a-Ga-Zn-O (cation ratio Ga:Zn = 1:5), Zn atom (bonded to 4 O; 3.48 Å from the defect) at interstitial H (charge +1; as a hydroxyl; nearest metals Zn at 2.5 Å, Zn at 2.5 Å, Ga at 2.7 Å, Zn at 2.9 Å and Zn at 3.3 Å) by r2SCAN meta-GGA (remark: such values missed their lab check; a learned potential made the glass; the sign means little, as η is near 1) → C_Q(⁶⁷Zn) -21.4 MHz, electric field gradient asymmetry parameter 0.96
Fe on Ga's site with added H near the interface of amorphous SiO2 on amorphous InGaZnO4, 2.6 Å into the amorphous InGaZnO4 from interface 1 by r2SCAN meta-GGA (remark: one site in one model; not checked against measurements) → energy to release H to an interstitial site 6.0 Å into amorphous InGaZnO4, Fermi level at mid-gap of amorphous InGaZnO4 0.06 eV, H binding energy relative to interstitial H 6.0 Å into a-InGaZnO4, positive if bound, EF at the CBM of a-InGaZnO4 0.06 eV